Computed values

At the one-shot HSE06 on r2SCAN+rVV10 orbitals and geometries level, an isolated slab with 8 metal-atom layers built from bulk P42/nmc Hf$_{0.5}$Zr$_{0.5}$O$_{2}$ in the (100) orientation (3.6 × 3.6 × 5.2 Å cell setting, Hf/Zr ordered in alternate layers, substitutional NH on 1 O site(s) per 37 Å² of each surface) (remark: not checked against measurements; the film left that phase as it relaxed, and what it became depends on the search) shows a surface excess energy per unit area, averaged over the top and bottom surfaces and referenced to the crystal and free NH$_{3}$ and H$_{2}$O at 0 K of 1.663 J m⁻² and a total energy referenced to the monoclinic (P21/c) bulk crystal and isolated NH$_{3}$ and H$_{2}$O at T = 0 K of 606.9 meV per cation.

According to LDA on r2SCAN+rVV10 geometries, a Pca2_1 HfO$_{2}$ (111) slab in vacuum (8 cation layers) (polar axis ∥ c, adsorbate-free) (remark: not checked against measurements; includes the effect of the field from its faces' net charge) has a surface excess energy per unit area relative to the parent crystal, averaged over both sides of 1.786 J m⁻² and a ΔE$_{tot}$ w.r.t. the bulk P21/c phase of 361.5 meV per cation.

At the HSE06 on r2SCAN+rVV10 geometries level, a Pca2_1 ZrO$_{2}$ (111) slab in vacuum (2 cation layers) (polar c axis, 4 O replaced by 2 F apiece on each surface per 46 Å² cell, faces labeled by the as-cut polarization) (remark: not checked against measurements; the film left that phase as it relaxed, and what it became depends on the search; the phase may yet survive in DFT) shows a surface excess energy per unit area, averaged over the top and bottom surfaces and referenced to the crystal and free HF and H$_{2}$O at 0 K of -1.078 J m⁻², a total energy referenced to the monoclinic (P21/c) bulk crystal and isolated HF and H$_{2}$O at T = 0 K of -706.7 meV per cation, a ΔE per O → 2 F exchange vs. the bare slab (HF in, H$_{2}$O out, negative if favorable) of -1.577 eV and a vacuum level step across the film (positive-polarization side minus negative-polarization side) of 0.48 eV.